formula	space group	case	theory	substitution energy [eV]
MgCN₂	R3̄m, rhombohedral	Cd at the Mg position, 1 in 8	r2SCAN	3.14